Within DFT-PBEsol, the band of the Mo-C stretch of CH2 bonded to C and Mo (one mode per cell) at the reacting site after the step O-MoCl4* + BEt3 → O-MoEtCl3* + BEt2Cl (earlier: MoCl5 binds at O-H and loses Cl as HCl) on α-cristobalite SiO2(101) slab bearing 4.9 single silanols (≡Si-OH) per square nanometer of surface (1.6 nm² cell) (remark: the product may have lower forms) is found to have an average length of the bonds undergoing the stretching vibration of 2.122 Å. The band of the Si-H stretch of SiH bonded to three Si (one mode per cell) at the reacting site after the step SiH2Cl2(g) → SiHCl2* + H* (at an adatom and the nearest rest atom (bare Si and bare Si)) on clean, adatom-reconstructed silicon(111)-2×2 surface (1.5 nm² cell) was studied in rev-vdW-DF2 (remark: the product may have lower forms), where its average length of the bonds undergoing the stretching vibration equals 1.506 Å. The band of the antisymmetric N-H stretch of NH2 bonded to Si (the higher in wavenumber of 2 such; one mode per cell) at the reacting site before the step N-H* + SiMe3(NMe2) → N-SiMe3* + HNMe2 on amorphous Si3N4 surface terminated with 4.3 NH2 and 4.3 NH groups per nm² (1.2 nm² cell) was studied in rev-vdW-DF2 (remark: one small patch, and a learned potential made the glass), where its average length of the bonds undergoing the stretching vibration equals 1.020 Å. Within DFT-PBEsol, the band of the antisymmetric N-C stretch of CH3 bonded to N (the lower in wavenumber of 2 such; one mode per cell) at the reacting site after the step SiMe2(NMe2)2 → SiMe2(NMe2)* + NMe2* on bare α-Al2O3(0001) (1.4 nm² cell) (remark: other bonds also changed, which the equation doesn't show; the product may have lower forms) is found to have an average length of the bonds undergoing the stretching vibration of 1.485 Å. The band of the symmetric Mo-C stretch of C bonded to three Mo, O and Ru (mixed with the antisymmetric Ru-C stretch of C bonded to three Mo, O and Ru; the lower in wavenumber of 2 such; one mode per cell) at the reacting site after the step Ru(dmbd)(CO)3 → Ru(dmbd)(CO)2* + CO* (dmbd = 2,3-dimethylbutadiene) on bare (110)-oriented Mo (1.1 nm² cell) was studied in rev-vdW-DF2 (remark: the product may have lower forms), where its average length of the bonds undergoing the stretching vibration equals 2.215 Å. The band of the symmetric Ti-O stretch of O bonded to three Ru and Ti (mixed with the Ru-O stretch of O bonded to three Ru and Ti; one mode per cell) at the reacting site after the step TiCl4 → TiCl3* + Cl* on Ru(0001), with a quarter layer of O in hcp hollows (2×2) (1.0 nm² cell) was studied in rev-vdW-DF2 (remark: the product may have lower forms), where its average length of the bonds undergoing the stretching vibration equals 1.856 Å. The band of the antisymmetric Si-C stretch of CH3 bonded to Si (mixed with the rock of CH3 bonded to Si; one mode per cell) at the reacting site after the step O-H* + SiMe3(NMe2) → O-SiMe3* + HNMe2 on hydroxylated m-ZrO2(001) surface at a bridging OH coverage of 7.5 nm⁻² (1.1 nm² cell) was studied in rev-vdW-DF2 (remark: the product may have lower forms), where its average length of the bonds undergoing the stretching vibration equals 1.878 Å. Within rev-vdW-DF2, the band of the antisymmetric C-H stretch of CH2 bonded to C and Ir (one mode per cell) at the reacting site after the step Pt(MeCp)Me3 → C9H15Pt* + H* (Pt(MeCp)Me3 dissociates at a C-H bond of the ring's methyl) on bare (111)-oriented Ir (1.0 nm² cell) (remark: the product may have lower forms) is found to have an average length of the bonds undergoing the stretching vibration of 1.098 Å.